A surface Ti atom (bonded to 8 Si, and to N of the adsorbate; 0.1 Å above the adsorbate-free surface's top heavy atom; one of 2 alike) beside reacted TiCp(NMe2)3 (split into C6H18N3Ti (on Si and Ti) and C5H5 (on Ti)) on bare C54-TiSi2(001) (coverage 0.64 per nm²) was studied in r²SCAN ΔSCF on r²SCAN+rVV10 geometries (remark: its lab check passed, but had no case like this; the thin slab distorts; the surface is metastable, as it has a lower form; other products may be lower), where its core-level Ti 2p3/2 binding-energy shift (relative to the substrate's own line) equals 0.74 eV, its initial-state part of the Ti 2p3/2 shift (relative to the substrate's own line) equals 1.07 eV and its final-state (screening) part of the Ti 2p3/2 shift (relative to the substrate's own line) equals -0.33 eV.
A surface Ti atom (bonded to H and 5 N; 0.1 Å above the adsorbate-free surface's top heavy atom; one of 2 alike) beside the adsorbed product of the step B2H6 → H* + B2H5* (B2H6 dissociates at its B-H bond) on clean TiN(100) (adsorbed at a surface density of 0.86 × 10¹⁴ per cm²) was studied in PBEsol ΔSCF on r²SCAN+rVV10 geometries (remark: its lab check passed, but had no case like this; the product may have lower forms), where its core-level Ti 2p3/2 binding-energy shift (relative to the substrate's own line) equals 0.13 eV.
A surface Ti atom (bonded to 2 F and 3 O, and to 2 O of the adsorbate; 1.0 Å below the adsorbate-free surface's top heavy atom) beside intact adsorbed acetylacetone (enol) on fluorinated anatase TiO2(101), with 5.2 terminal F and 5.2 bridging F per nm² (coverage 0.86 per nm²) was studied in r²SCAN ΔSCF on r²SCAN+rVV10 geometries (remark: its lab check passed, but had no case like this; a bond of the surface opens; less sure, as electrons probably drifted into a level that the hole pulls down; less sure for a transition metal in a compound), where its core-level Ti 2p3/2 binding-energy shift (relative to the substrate's own line) equals 0.76 eV and its final-state (screening) part of the Ti 2p3/2 shift (relative to the substrate's own line) equals 0.16 eV.
A Ti atom (in Cl3Ti; bonded to 3 Cl, and to 2 O of the surface) of the adsorbed product of the step TiCl3* → TiCl2* + Cl* (earlier: TiCl4 dissociates at its bond to Cl) on clean m-ZrO₂(1̄11) (adsorbed at a surface density of 0.75 × 10¹⁴ per cm²) was studied in HSE06 ΔSCF on r²SCAN+rVV10 geometries (remark: not checked against measurements; the product may have lower forms; less sure, as electrons probably drifted into a level that the hole pulls down; less sure for a transition metal in a compound), where its core-level Ti 2p3/2 binding-energy shift (relative to Ti bonded to 4 Cl in gaseous TiCl4) equals -1.91 eV.
Within r²SCAN ΔSCF on r²SCAN+rVV10 geometries, a Ti atom (in C9H21O3Ti; bonded to 3 O, and to 2 O of the surface) of the adsorbed product of the step O-H* + Ti(OiPr)4 → O-Ti(OiPr)3* + iPrOH on amorphous HfO₂ with a surface OH density of 6.7 nm⁻² (adsorbed at a surface density of 0.84 × 10¹⁴ per cm²) (remark: not checked against measurements; one small patch, and a learned potential made the glass; the product may have lower forms; less sure for a transition metal in a compound) is found to have a core-level Ti 2p3/2 binding-energy shift (relative to Ti bonded to 4 O in gaseous Ti(OiPr)4) of -0.56 eV, an initial-state part of the Ti 2p3/2 shift (relative to Ti bonded to 4 O in gaseous Ti(OiPr)4) of 0.43 eV and a final-state (screening) part of the Ti 2p3/2 shift (relative to Ti bonded to 4 O in gaseous Ti(OiPr)4) of -0.99 eV.
A Ti atom (in C9H21O3Ti; bonded to 3 O, and to O of the surface) of the adsorbed product of the step O-H* + Ti(OiPr)4 → O-Ti(OiPr)3* + iPrOH on hydroxylated (111) surface of bixbyite-type In₂O₃ with a bridging OH coverage of 3.4 nm⁻² (adsorbed at a surface density of 0.56 × 10¹⁴ per cm²) was studied in PBEsol ΔSCF on r²SCAN+rVV10 geometries (remark: not checked against measurements; the product may have lower forms; less sure for a transition metal in a compound), where its core-level Ti 2p3/2 binding-energy shift (relative to Ti bonded to 4 O in gaseous Ti(OiPr)4) equals -0.88 eV.